Simulation summary

MgZn3SeTe3 (Cm), (010) surface, 10.7 Å film | BEEF-vdW (remark: doubtful: it includes the strain energy of another functional's geometry) | surface formation energy: 0.3 J/m2
HfS9SeSn4 (Cm) | r2SCAN+D3(BJ) (remark: doubtful) | directionally averaged hole effective mass (harmonic mean): 0.482 m0
strontium yttrium oxide (SrYO) (C2/m), (110) face, slab thickness = 7.8 Å | GAM | electron work function: 2.6 eV
HI2Sc (Cmcm) | PET-MAD-S 1.6+D3(BJ) (machine-learned potential) | V/N: 23 Å^3/atom